DFT results

[r²SCAN] LiF(211) surface [Fm-3m, #225], Li atom 0.79 Å beneath the outermost atom of a slab with a stepped cut, thickness 15.5 Å, in-plane cell 5.64 Å × 6.91 Å (remark: the clean faces are a reconstruction, which may need heat to form): Bader charge = 0.91 e, shortest Li-F distance = 1.836 Å
[r²SCAN+rVV10] adsorbate-free AlN(10-10), reaction NH2N(CH3)2(g) → NH2* + N(CH3)2* (dissociative adsorption; NH2 goes to the N atom and N(CH3)2 to the Al atom) at two top atoms that face each other across a trough (bare Al and bare N), computational cell spanning 1.23 nm^2 (remark: charges from the smooth valence density): Bader charge of the reacting Al atom at the transition state = 2.43 e
[HSE] polar orthorhombic (Pca21) Hf0.5Zr0.5O2 with Sr on 3.12% of the cation sites and W on 3.12% of the cation sites, fully relaxed Hf15Zr15SrWO64 supercell, one special quasi-random structure (remark: not checked against measurements): Hill bulk modulus = 182 GPa, Hill shear modulus = 103 GPa
[PBEsol on r²SCAN geometries] OsAl [Pm-3m, #221], cobalt diffusion by exchange with a vacancy, Os-substitutional, in a pair with V_Os, rich limits at Δμ_i = 0 or zero vacancy formation energy, whichever is reached first, without other compounds (remark: the same calculation in r2SCAN missed its lab check; an upper bound; diffusion in real samples may be far faster): activation energy of diffusion with equilibrium vacancies (Os-rich) = 4.27 eV, activation energy of diffusion with equilibrium vacancies (Al-rich) = 3.56 eV
[r²SCAN ΔSCF on r²SCAN+rVV10 geometries] clean (-111) face of ZrO2 in the monoclinic phase, Cl atom (bonded to Mo; Cl-Mo 2.28 Å) of intact adsorbed MoOCl4, surface coverage 0.75 nm⁻² (remark: not checked against measurements; partly dissociated, with a bond stretched by over 18%): core-level Cl 2p3/2 binding-energy shift (relative to Cl bonded to Mo in gaseous MoOCl4) = -1.70 eV, initial-state part of the Cl 2p3/2 shift (relative to Cl bonded to Mo in gaseous MoOCl4) = -0.64 eV, final-state (screening) part of the Cl 2p3/2 shift (relative to Cl bonded to Mo in gaseous MoOCl4) = -1.06 eV
[r²SCAN-D4//rev-vdW-DF2] solid Fe2(C4H14NSi2)4 (C4H14NSi2 has SMILES C[SiH](C)[N-][SiH](C)C), molecular crystal, space group P-1, 1 formula unit per primitive cell (remark: the same calculation in rev-vdW-DF2 missed its lab check on differences between like compounds; melting and decomposition are ignored; this method overstates metal-organics' vapor pressures, on average over tenfold; the crystal's bond lengths may be wrong, to judge by measurements): log10 of the vapor pressure in Pa (25 °C) = -5.5, log10 of the vapor pressure in Pa (150 °C) = 1.9, log10 of the vapor pressure in Pa (200 °C) = 3.8, log10 of the vapor pressure in Pa (250 °C) = 5.3, sublimation temperature at a vapor pressure of 1 Torr = 428 K
[HSE] V_O near the SiO2/GaN(1-100) interface, a-SiO2 side, 5.4 Å from interface 1, site with 2 Si nearest neighbors (remark: one site in one model; a metastable level; this method missed its lab check; includes rebonding): mass-weighted displacement ΔQ between the charge states (+2/+1) = 8.4 amu^½ Å
[harmonic transition-state theory on RPBE//rev-vdW-DF2] MoCl4* + Al* → MoCl3* + AlCl* on Mo(321) (5.4 Al/nm² precoverage), periodic surface cell of 1.11 square nanometres (remark: it may split as it lands; only an estimate, as no saddle converged; may be too fast, as any rise to the separated fragments isn't counted): log10 of the forward rate constant in s⁻¹ (200 °C, per site at unit coverages) = 6.8, log10 of the forward rate constant in s⁻¹ (300 °C, per site at unit coverages) = 7.9, log10 of the forward rate constant in s⁻¹ (400 °C, per site at unit coverages) = 8.7